Calculated properties

a-SiO2 (4.1 OH/nm²), reaction O-H* + MoO2Cl2 → O-MoO2Cl* + HCl at a full inhibitor layer of methanesulfonic acid (bound by MeSO3H + OH* → CH3SO3* + H2O; 3.4 per nm²), less one molecule per cell,, 1.45 nm² cell, gas at 10 Pa by transition-state theory on HSE06-D3(BJ)//r²SCAN+rVV10 (remark: not checked against measurements; one patch of a glass that a learned potential made; the slab has a lower form; with estimated vibrations) => lg(r_net / s⁻¹) per site, competing pathways excluded, T = 250 °C -3.3, lg(r_net / s⁻¹) per site, competing pathways excluded, T = 400 °C -2.8, lg(r_net / s⁻¹) per site, competing pathways excluded, T = 550 °C -2.5